a V_O–F complex near the m-HfO₂(001)/a-SiO₂ interface (defect depth 0.7 Å from interface 1, host m-HfO₂) was studied in DFT-HSE06 (remark: one site in one model; a metastable level; its rebonding leaves an atom further out short of a bond; this method missed its lab check), where its transition level above valence band of monoclinic HfO2 (+1/0) equals 5.07 eV and its transition level above valence band of monoclinic HfO2 (0/-1) equals 4.56 eV.